Simulation summary

Calculations on an O atom (bonded to 1 In, 1 Ga and 1 Zn; to 2 In, 1 Ga and 1 Zn without the defect; 2.79 Å from the defect) at an O vacancy holding one H (charge -1; as H on metal; the missing O was bonded to 3 In; nearest metals In at 1.6 Å, In at 1.9 Å, In at 2.1 Å, Zn at 3.0 Å and Zn at 3.3 Å) in underdense amorphous InGaZnO$_4$ of density 4.75 g/cm³ with DFT-r2SCAN (remark: not checked against measurements; a learned potential made the glass; it may ionize in a larger cell; metals trap two of the electrons, and in HSE06 such forms are almost never as stable as charge +1; without the cell's charged background, about 0.2 eV higher per unit of positive charge; with the core hole its sign may differ) yield an O 1s XPS binding energy shift (initial-state approximation) referenced to the mean of all O sites in the defect-free film of -0.57 eV and an initial-state contribution to the O 1s binding energy shift, referenced to the same atom with no defect present of -0.80 eV.